LaRhGe₃ (Fmm2) by PBEsol => volume 19 Å³/atom